Computed values

KCu<sub>3</sub>O<sub>2</sub> [R-3m]
functional: PBEsol
a: 6.128 Å
density: 4.446 g/cm³
mean nearest-neighbor separation: 1.947 Å

SnSi<sub>5</sub>C<sub>6</sub> [P3m1], P on the C site (PC) (site 1 of 6), 1-in-18 replacement
functional: LDA
remark: doubtful: it includes the strain energy of another functional's geometry
substitution energy E<sub>sub</sub>: 1.62 eV

MoSi2-type TaNi<sub>2</sub>
functional: MACE-MPA-0 (machine-learned potential)
E<sub>f</sub>: -0.33 eV/atom

HfZr3O8 [Amm2], neutral O vacancy (site 4 of 6), 24-atom cell, from the pure elements
functional: RPBE
energy of formation: 5.84 eV

MnP-type NiSi [Pnma], (100) surface, 5.1 Å film
functional: PBEsol
density of states within about 0.2 eV of the Fermi energy: 0.758 states/eV per atom

Sn<sub>2</sub>Si<sub>3</sub>C<sub>4</sub>Ge [P3m1], (11-20)-oriented surface, 5.2 Å thick layer
functional: PBE
mean nearest-neighbor separation: 1.956 Å
slab thickness between the outermost nuclei: 4.876 Å
minimum interatomic distance: 1.564 Å

HfSnO<sub>4</sub>, (010)-cut slab, thickness ≈ 7 Å, indexed as {100} in the underlying tetragonal cell, Se substituted for the outermost O
functional: HSE06@PBE
ionization potential (IP): 6.27 eV

ZrWTe<sub>8</sub> [P422]
functional: PBEsol
volume per atom: 28.7 Å³ per atom

Al5P4As [Imm2], (100) surface, 5.8 Å film
functional: PBEsol
surface energy: 1.01 J/m^2

GeSb<sub>2</sub>Te<sub>4</sub> [R3m], freestanding sheet, 1L
functional: r2SCAN
remark: doubtful
EA: 4.67 eV

Hf<sub>3</sub>TiN<sub>4</sub> [R-3m], C on the N site (CN) (next to 6 Hf), with 25% carbon
functional: optB88-vdW
density of states within about 0.4 eV of the Fermi energy: 0.312 states/eV per atom

Fe<sub>2</sub>CoPt [Immm], (010)-oriented surface, 4.3 Å thick layer
functional: EAM (force field)
surface energy: 2.36 J/m^2

GaAlNP [P3m1], (11-20) surface, 3.5 Å film
functional: PBEsol
ionization potential (IP): 5.58 eV

TiS2 [P-3m1], sheet, 1 layer
functional: LDA
remark: doubtful
vacuum work function: 5.87 eV

HfNbCN [P3m1], (11-20)-oriented surface, 6.2 Å thick layer
functional: PBE
vacuum work function: 3.71 eV

GaAlN<sub>2</sub> [Pmn2<sub>1</sub>], (100)-oriented surface, 7.9 Å thick layer
functional: HSE06@PBE
ionization potential (IP): 6.61 eV

W<sub>3</sub>MoO<sub>12</sub> [P4mm], vanadium on the W site (site 3 of 3), 1-in-6 replacement
functional: PBEsol
remark: doubtful: the moment doesn't fit the electron count, so bands are partly filled on this k-mesh
calculated energy gap between occupied and unoccupied states: 0.000 eV

SnTiO<sub>4</sub> [I4<sub>1</sub>md], (110)-oriented surface, 9.5 Å thick layer
functional: HSE06
EA: 5.06 eV

WMo [P4/mmm], (110)-oriented surface, 9.0 Å thick layer
functional: PBE
mean nearest-neighbor separation: 2.673 Å
slab thickness between the outermost nuclei: 6.609 Å
minimum interatomic distance: 2.663 Å

B<sub>2</sub>PN, freestanding sheet
functional: PBE
ionization potential (IP): 4.91 eV

cubic Laves phase MgZn<sub>2</sub>, neutral Mg-site vacancy (VMg), 24 atoms per supercell
functional: PBEsol
density of states within about 0.4 eV of the Fermi energy: 0.274 states/eV per atom

Ta<sub>2</sub>PdS<sub>6</sub> [C2/m], neutral Pd on the S site (PdS) (site 2 of 3), pure-element reservoirs, 27-atom supercell
functional: PET-MAD-S 1.6 (machine-learned potential)
remark: doubtful: it includes the strain energy of another functional's geometry
energy of formation: 2.03 eV

ZrTiS<sub>2</sub> [P4mm], (110)-oriented surface, 9.8 Å thick layer
functional: RPBE
density of states within about 0.2 eV of the Fermi energy: 0.719 states/eV per atom

Sr<sub>2</sub>ZrTiO<sub>6</sub> [I4/m]
functional: PBEsol
calculated largest gap near E<sub>F</sub>: 2.691 eV
calculated energy gap between occupied and unoccupied states: 2.691 eV